{"compound": "wurtzite zinc oxide", "space_group": "#186", "system": "zinc-site ruthenium, charge +3, spin 1/2, about Cs symmetry, nucleus: Zn with 3 O at 1.89 to 1.96 Å, 3.12 Å from the atom with the most spin", "method": "PBEsol on HSE06 geometries", "remark": "the isotropic part lacks core polarization", "isotropic part of the zinc-67 hyperfine coupling [MHz]": 9.78, "axial component (A∥ − A_iso)/2 of the ⁶⁷Zn hyperfine tensor [MHz]": 0.75}
{"compound": "monoclinic InGaZnO4 (IGZO)", "space_group": "#10", "system": "gallium-site cobalt, Ga and Zn ordered in rows, charge 0, spin 2, about Cs symmetry, nucleus: Zn with 4 O at 1.98 to 2.01 Å, 3.34 Å from the atom with the most spin, mean of 2 alike", "method": "PBEsol on HSE06 geometries", "remark": "the isotropic part lacks core polarization", "isotropic part of the zinc-67 hyperfine coupling [MHz]": 1.93, "axial component (A∥ − A_iso)/2 of the ⁶⁷Zn hyperfine tensor [MHz]": 0.45}
{"compound": "diamond cubic silicon", "system": "substitutional arsenic impurity next to a substitutional zinc impurity, charge +1, spin 1, about C3v symmetry, nucleus: Zn with 3 Si at 2.43 to 2.44 Å and 1 As at 2.44 Å, part of the defect and with the most spin", "method": "HSE06", "remark": "the ground state is unsure; probably depends on the cell's size; the isotropic part lacks core polarization", "isotropic part of the zinc-67 hyperfine coupling [MHz]": -22.0, "axial component (A∥ − A_iso)/2 of the ⁶⁷Zn hyperfine tensor [MHz]": -5.17}